DFT results

Crystal	Space group	Case	Theory	Result
silicon monophosphide (SiP)	R3m	2D slab, 1 monolayer	HSE06+D3	avg. NN distance r_NN 2.254 Å; vertical distance between the top and bottom atoms 4.359 Å; unit-cell edge length a 3.499 Å
HfTi2V2N5	I4/mmm	(110) surface, 8.5 Å film	DFT (r2SCAN)	avg. NN distance r_NN 2.030 Å; distance between the top and bottom atomic planes of the slab 6.614 Å; minimum distance between any two atoms 1.966 Å
Cu3Au-type Cu3Pt(311)	-	6.6 Å thick film	DFT (r2SCAN)	avg. NN distance r_NN 2.511 Å; distance between the top and bottom atomic planes of the slab 5.307 Å; minimum distance between any two atoms 2.480 Å
fluorite-type Sn2Pt(311)	-	9.7 Å thick film	DFT (r2SCAN)	avg. NN distance r_NN 2.708 Å; distance between the top and bottom atomic planes of the slab 8.614 Å; minimum distance between any two atoms 2.620 Å
Pd2ScLa(110)	P4/mmm	11.9 Å thick film	DFT (r2SCAN)	avg. NN distance r_NN 2.810 Å; distance between the top and bottom atomic planes of the slab 10.31 Å; minimum distance between any two atoms 2.660 Å
Pd2Ga2Al	-	(10-10) film, about 11 Å thick (on the ordered crystal's own axes), with Sn for the outermost Ga	DFT-PBEsol	avg. NN distance r_NN 2.514 Å; vertical distance between the top and bottom atoms 10.19 Å; substituent–host nearest-neighbor distance in the film 2.561 Å
tetragonal zircon bismuth orthovanadate(100)	-	7.3 Å thick film	hybrid DFT (HSE06)	avg. NN distance r_NN 1.777 Å; distance between the top and bottom atomic planes of the slab 6.141 Å; minimum distance between any two atoms 1.620 Å
CuAu3(0001)	P63/mmc	11.7 Å thick film	DFT (r2SCAN)	avg. NN distance r_NN 2.768 Å; distance between the top and bottom atomic planes of the slab 9.567 Å; minimum distance between any two atoms 2.747 Å
FeSr2BaO5	-	(010)-oriented film, ~12 Å thick, indexed on the ordered crystal's axes, outermost O replaced by Se	DFT-PBEsol	avg. NN distance r_NN 2.196 Å; vertical distance between the top and bottom atoms 13.27 Å; substituent–host nearest-neighbor distance in the film 2.664 Å
CuPd3Fe(001)	Cmcm	7.7 Å thick film	DFT (r2SCAN)	avg. NN distance r_NN 2.550 Å; distance between the top and bottom atomic planes of the slab 5.882 Å; minimum distance between any two atoms 2.513 Å
InMgBa4(110)	P4/mmm	9.0 Å thick film	DFT (r2SCAN)	avg. NN distance r_NN 3.639 Å; distance between the top and bottom atomic planes of the slab 6.111 Å; minimum distance between any two atoms 3.582 Å
InPt2Sc	-	(110)-oriented film, thickness ≈ 9 Å, Al substituted for the outermost In	DFT-PBEsol	avg. NN distance r_NN 2.656 Å; vertical distance between the top and bottom atoms 6.776 Å; substituent–host nearest-neighbor distance in the film 2.612 Å